Computed values

Calculations on Ba2FeVO6 [Pmm2] (-0.8% uniaxial strain along [100]) with DFT-LDA yield a DOS near E_F (about ±0.2 eV) of 0.266 states/eV per atom, a spin polarization around the Fermi energy of -41.06 % and a largest atomic spin magnetic moment of 3.179 μB.
Calculations on Hf4Al3C6 [P63/mmc] with MACE-MPA-0 (machine-learned potential) yield a bulk modulus K of 236 GPa.